{"compound": "CaC2-type potassium dioxide", "method": "rev-vdW-DF2", "magnetic moment [μB per atom]": 0.3}